[rev-vdW-DF2//r2SCAN+rVV10] clean molybdenum (110) surface, reaction Hf(NMe2)4 → C8H23HfN4* + H* (by C-H scission; Hf(NMe2)4 = tetrakis(dimethylamido)hafnium) at a full inhibitor layer of (dimethylamino)trimethylsilane (bound by SiMe3(NMe2) → SiC5H14N* + ½ H2; 2.0 per nm²), less one molecule per cell,, 1.54 nm² of surface per supercell (remark: not checked against measurements): adsorbed-product state energy with respect to the isolated reactants = -2.37 eV
[RPBE//rev-vdW-DF2] reaction Ru(acac)* + O* → Ru(CH3C(O)CHC(CH2)O)* + OH* on Ru(10-15), acac: acetylacetonate (remark: this method puts whole depositions too far uphill): reaction energy with each species adsorbed separately = -0.18 eV
[RPBE//rev-vdW-DF2] CH2C(O)CCO* + O* → CHC(O)CCO* + OH* step on the (211) surface of Ir (remark: not checked against measurements): reaction energy with each species adsorbed separately = 0.06 eV
[RPBE//rev-vdW-DF2] CNH(a) → CN(a) + H(a) on the Al-terminated (001) face of θ-CuAl2 (remark: not checked against measurements; the surface itself rearranges): reaction energy with each species adsorbed separately = 0.00 eV
[ωB97M-V//r2SCAN+rVV10] α-cristobalite SiO2(101) with 4.9 single Si-OH groups per nm², reaction Ga-O-H* + Hf(NMe2)4 → Ga-O-Hf(NMe2)3* + HNMe2 (next cycle's ligand exchange; following O-H* + GaMe3 → O-GaMe2* + CH4 and then O-GaMe2* + H2O → O-GaMe(OH)* + CH4 and then O-GaMe(OH)* + H2O → O-Ga(OH)2* + CH4; the grafted Ga is bonded to one O and one OH of the surface), slab model with a 1.63 nm² lateral cell (remark: not checked against measurements): reaction energy at the most stable site found, from separated reactants to separated products = -1.68 eV
[RPBE//rev-vdW-DF2] RhCl(PF3)2* + Al* → Rh(PF3)2* + AlCl* step on the (111) surface of Rh (remark: this method puts whole depositions too far uphill): reaction energy with each species adsorbed separately = -1.29 eV
[r2SCAN+rVV10//rev-vdW-DF2] reaction Cu(iPr-amd)* → Cu(CH3CH(CH3)NC(CH3)NC(CH3)CH3)* + H* on Cu(111), iPr-amd: N,N'-diisopropylacetamidinate (remark: this method puts whole depositions too far uphill): reaction energy with each species adsorbed separately = -0.04 eV
[optB88-vdW//rev-vdW-DF2] bond scission in adsorbed CH2 yielding CH* + H* on the Ni/Si termination of NiSi(010) (Miller indices for b < a < c) (remark: not checked against measurements): reaction energy with each species adsorbed separately = 0.22 eV
[ωB97M-V//r2SCAN+rVV10] otherwise H-covered Si (001)-2×1 surface with −3.0% in-plane lattice strain, reaction Cl* + H* → HCl(g) (recombinative desorption) with one atom from each of two neighbouring top atoms that aren't dimerised (SiH-Cl and SiH-H), slab model with a 2.22 nm² lateral cell (remark: not checked against measurements): overall reaction energy, products separated = 0.93 eV, ΔE(ads. products), pre-desorption reaction energy = 0.78 eV, desorption energy of the gaseous product = 0.14 eV
[optB88-vdW//r2SCAN+rVV10] clean tungsten (110) surface, reaction MoCl5 → MoCl5* (between the inhibitors) at a full inhibitor layer of hexanethiol (bound by HexSH → C6H13S* + ½ H2; 6.1 per nm²), less one molecule per cell,, 1.48 nm² of surface per supercell (remark: not checked against measurements; the inhibitors move aside, over an unknown barrier; the reference layer relaxed to a lower form): adsorbed-product state energy with respect to the isolated reactants = -3.30 eV
[HSE06-D3(BJ)//r2SCAN+rVV10] amorphous Al2O3 surface with an OH density of 7.2 nm⁻², reaction O-H* + MoO2Cl2 → O-MoO2Cl* + HCl at a full inhibitor layer of ethanethiol (bound by EtSH + OH* → C2H5S* + H2O; 4.5 per nm²), 1.11 nm² of surface per supercell (remark: not checked against measurements; one patch of a glass that a learned potential made; the slab has a lower form): adsorbed-product state energy with respect to the isolated reactants = -0.49 eV
[rev-vdW-DF2 on r2SCAN+rVV10 geometries] Y2O3 glass, reaction Y-O + HF → Y-F + H-O of one molecule with one Y-O bond, average of 3 typical bonds (remark: the same calculation in r2SCAN+rVV10 missed its lab check on reaction energies; a learned potential made the glass; the search is unsure in glasses with a metal; at some sites the attacked bond doesn't fully break): Δ_rE relative to the infinitely separated molecule and glass, negative if exoergic = -0.86 eV